Simulation summary

Calculations on Hf2TiCrN4 in I-4m2 with PBEsol+DMFT yield a largest lasting moment of a d shell in the paramagnet of 2.757 μB and a largest instantaneous moment of a d shell of 3.070 μB.

Calculations on SmMnSi in P4/nmm with PBEsol+DMFT yield a largest lasting moment of a d shell in the paramagnet of 1.887 μB and a largest instantaneous moment of a d shell of 2.604 μB.

Calculations on CoPt2Ni2 in I4mm with PBEsol+DMFT yield a largest lasting moment of a d shell in the paramagnet of 1.480 μB and a largest instantaneous moment of a d shell of 1.842 μB.

Calculations on Ti3W5O16 in P1 with PBEsol+DMFT yield a largest lasting moment of a d shell in the paramagnet of 0.172 μB and a largest instantaneous moment of a d shell of 1.238 μB.

Calculations on a S atom occupying a C lattice site (site 1 of 2) in V4GaC3 in P63/mmc (5.56% S substitution) with PBEsol+DMFT yield a largest lasting moment of a d shell in the paramagnet of 0.148 μB and a largest instantaneous moment of a d shell of 1.794 μB.

With PBEsol+DMFT, we obtain for a neutral Ag vacancy in Pd6NiAg in P4/mmm (calculated in a cell of 32 atoms) a largest lasting moment of a d shell in the paramagnet of 0.862 μB and a largest instantaneous moment of a d shell of 1.047 μB.

With PBEsol+DMFT, we obtain for the (001) surface of lacunar spinel V4GaSe8 in F-43m (10.0 Å film) (remark: doubtful: the cells may differ in a second way, such as a distortion that only some of them made, so their differences needn't come from the stated change) a largest lasting moment of a d shell in the paramagnet of 2.258 μB and a largest instantaneous moment of a d shell of 2.669 μB.

Calculations on a Mn atom occupying a Fe lattice site in cubic perovskite SrFeO3 (on 1 of 8 sublattice sites) with PBEsol+DMFT yield a largest lasting moment of a d shell in the paramagnet of 3.985 μB and a largest instantaneous moment of a d shell of 4.112 μB.

With PBEsol+DMFT, we obtain for Ti substituting for Ga in wurtzite GaAs in P63mc (1 in 24) a largest lasting moment of a d shell in the paramagnet of 1.035 μB and a largest instantaneous moment of a d shell of 1.665 μB.

Calculations on FeCN2 in P63/mmc with PBEsol+DMFT (remark: not the ground state) yield a largest lasting moment of a d shell in the paramagnet of 3.702 μB and a largest instantaneous moment of a d shell of 3.748 μB.

With PBEsol+DMFT, we obtain for a Ti4CuAl3(11-20) slab in R3m (t_film = 4.3 Å) a largest lasting moment of a d shell in the paramagnet of 0.646 μB, a largest instantaneous moment of a d shell of 1.759 μB and a mass enhancement of the quasiparticles of 1.389.

With PBEsol+DMFT, we obtain for the (100) surface of ScZrTi2P2 in I4mm (5.5 Å film) a largest lasting moment of a d shell in the paramagnet of 0.595 μB, a largest instantaneous moment of a d shell of 1.734 μB and a mass enhancement of the quasiparticles of 1.258.